Cu3Au-type MnNi₃ (+1.6% (001) biaxial strain) was studied in DFT-HSE06, where its mean density of states in a window of roughly ±0.2 eV centred on E_F equals 0.328 states/eV per atom, its spin polarisation near the Fermi level equals -25.14 %, its maximum spin magnetic moment on a single atom equals 3.962 μB, its energy relative to the unstrained structure equals 2.362 meV/atom and its direction-averaged in-plane stress σ_ip (positive for tension) equals 2.169 GPa. Measurements on unstrained MnNi3 (Pm-3m) find an ordered moment of 3.18 μB (for Mn, ordered alloy, average Mn moment).
Ru3Al5 in Cmm2 was studied in WC, where its mean density of states in a window of roughly ±0.2 eV centred on E_F equals 0.307 states/eV per atom.
Within DFT-r2SCAN, cubic NbCd₃ in Pm-3m, No. 221 is found to have a mean density of states in a window of roughly ±0.2 eV centred on E_F of 0.417 states/eV per atom and an average Fermi velocity of 4.863 10⁵ m/s.
Within MS-B86bl, Ta3Nb4 in I4/mmm is found to have a mean density of states in a window of roughly ±0.2 eV centred on E_F of 1.466 states/eV per atom.
Within PBEsol+D3(BJ), BaSrCuAs2 in Cmc21 is found to have a mean density of states in a window of roughly ±0.2 eV centred on E_F of 0.611 states/eV per atom.
tetragonal Zn₂InAl₂ in I4/mmm, No. 139 was studied in DFT (LDA), where its mean density of states in a window of roughly ±0.2 eV centred on E_F equals 0.252 states/eV per atom.
Within DFT-HSE06, tetragonal Co₂HfSi₂ in I4/mmm, No. 139 (+2% (110) biaxial strain) is found to have a mean density of states in a window of roughly ±0.2 eV centred on E_F of 0.292 states/eV per atom, an energy relative to the unstrained structure of 14.25 meV/atom and a direction-averaged in-plane stress σ_ip (positive for tension) of 8.580 GPa.
CaMn2As2 in P-3m1 (+3% biaxial strain in the (0001) plane, other dimensions held) was studied in DFT-r2SCAN (remark: not the ground state), where its mean density of states in a window of roughly ±0.2 eV centred on E_F equals 0.201 states/eV per atom, its spin polarisation near the Fermi level equals -60.39 %, its maximum spin magnetic moment on a single atom equals 4.527 μB, its energy relative to the unstrained structure equals 17.14 meV/atom and its direction-averaged in-plane stress σ_ip (positive for tension) equals 3.909 GPa.
Within vdW-DF-C09, monoclinic ordered Hf₀.₅Ti₀.₅SeTe in Pm, No. 6 is found to have a mean density of states in a window of roughly ±0.2 eV centred on E_F of 0.318 states/eV per atom.
orthorhombic NbMo₄Si in Amm2, No. 38 (+2% uniaxial deformation along [001]) was studied in WC, where its mean density of states in a window of roughly ±0.2 eV centred on E_F equals 0.828 states/eV per atom.
CaMgLaAg in F-43m was studied in DFT-PBEsol, where its mean density of states in a window of roughly ±0.2 eV centred on E_F equals 0.800 states/eV per atom, its average Fermi velocity equals 3.434 10⁵ m/s, its G_Hill equals 19.02 GPa, its E_VRH equals 49.33 GPa, its stiffness matrix element C11 equals 57.67 GPa and its stiffness matrix element C12 equals 31.98 GPa.
rhombohedral Pt₃SiGe₄ in R3m, No. 160 was studied in DFT-r2SCAN, where its mean density of states in a window of roughly ±0.2 eV centred on E_F equals 0.376 states/eV per atom.
cubic CaMgAgY in F-43m, No. 216 ([110] axis strained by +3.6%, remaining dimensions unchanged) was studied in DFT (LDA), where its mean density of states in a window of roughly ±0.2 eV centred on E_F equals 0.798 states/eV per atom and its average Fermi velocity equals 3.971 10⁵ m/s.
cubic NiCu₃ in Pm-3m, No. 221 was studied in MN15-L, where its mean density of states in a window of roughly ±0.2 eV centred on E_F equals 0.473 states/eV per atom and its average Fermi velocity equals 4.844 10⁵ m/s.
Within DFT-PBEsol, BaMg in Cmcm is found to have a mean density of states in a window of roughly ±0.2 eV centred on E_F of 1.045 states/eV per atom, an average Fermi velocity of 2.833 10⁵ m/s, a directionally averaged bare plasma frequency of 2.266 eV and a direction-averaged resistivity scaling figure of merit (ρ_0λ) of 32.52 10⁻¹⁶ Ω m².
Within HSE12, cubic V₆PtNi in Pm-3, No. 200 is found to have a mean density of states in a window of roughly ±0.2 eV centred on E_F of 0.792 states/eV per atom.
Within DFT-HSE06, orthorhombic NbGa in Cmcm, No. 63 (-1.5% (010) biaxial strain) (remark: doubtful: the average over energy may be far from the value at the Fermi level itself, and can even change the other way) is found to have a mean density of states in a window of roughly ±0.2 eV centred on E_F of 0.190 states/eV per atom.
Pb2S3 in R-3m was studied in rVV10, where its mean density of states in a window of roughly ±0.2 eV centred on E_F equals 0.567 states/eV per atom.
cubic ScCdPd₄ in F-43m, No. 216 (cell parameters taken from ScCdNi₄) was studied in DFT-r2SCAN, where its mean density of states in a window of roughly ±0.2 eV centred on E_F equals 0.284 states/eV per atom.
In2Ga3N4Sb in R3m was studied in DFT-HSE06, where its mean density of states in a window of roughly ±0.2 eV centred on E_F equals 0.094 states/eV per atom.
Within mBEEF, cubic YAu₂Al in Fm-3m, No. 225 is found to have a mean density of states in a window of roughly ±0.2 eV centred on E_F of 0.401 states/eV per atom and an average Fermi velocity of 8.417 10⁵ m/s.
Within r2SCAN+SOC, orthorhombic Y₂ZnSi in Amm2, No. 38 (cell parameters taken from Y₂ZnAl) is found to have a mean density of states in a window of roughly ±0.2 eV centred on E_F of 1.020 states/eV per atom and an average Fermi velocity of 2.669 10⁵ m/s.
Within AM05, hexagonal NiCo₂SiGe in P-6m2, No. 187 (pressurized to 12 GPa) is found to have a mean density of states in a window of roughly ±0.2 eV centred on E_F of 0.834 states/eV per atom.
Within DFT-PBEsol, orthorhombic In₄NAs₃ in Amm2, No. 38 (-2.25% (001) biaxial strain, out-of-plane dimension fixed) is found to have a mean density of states in a window of roughly ±0.2 eV centred on E_F of 0.157 states/eV per atom, an energy relative to the unstrained structure of 11.09 meV/atom and a direction-averaged in-plane stress σ_ip (positive for tension) of -3.373 GPa.